We ran scalar-relativistic Hartree-Fock on an isolated neutral S–Te atom pair (different orbitals for different spins, lowest state found) (remark: unlike r2SCAN's) and found that its net number of unpaired spins at a separation of 0.35 Å is 2 and its net number of unpaired spins at a separation of 0.45 Å is 4.
We ran scalar-relativistic CCSD(T) on an isolated pair of neutral Mn and Tl atoms (lowest electronic state found, spin-unrestricted) (remark: unlike r2SCAN's) and found that its net number of unpaired spins at a separation of 1.5 Å is 2.
When an isolated neutral Li–Ga atom pair (different orbitals for different spins, lowest state found) is calculated with scalar-relativistic r2SCAN, the net number of unpaired spins at a separation of 0.3 Å is 2, the net number of unpaired spins at a separation of 0.35 Å is 2, the net number of unpaired spins at a separation of 0.4 Å is 2, the net number of unpaired spins at a separation of 0.45 Å is 2, the net number of unpaired spins at a separation of 0.5 Å is 2 and the net number of unpaired spins at a separation of 0.6 Å is 2.
We ran scalar-relativistic Hartree-Fock on an isolated pair of neutral Mg and Kr atoms (lowest electronic state found, spin-unrestricted) (remark: unlike r2SCAN's) and found that its net number of unpaired spins at a separation of 0.3 Å is 2, its net number of unpaired spins at a separation of 0.35 Å is 2, its net number of unpaired spins at a separation of 0.4 Å is 2, its net number of unpaired spins at a separation of 0.45 Å is 2, its net number of unpaired spins at a separation of 0.5 Å is 2 and its net number of unpaired spins at a separation of 0.6 Å is 2.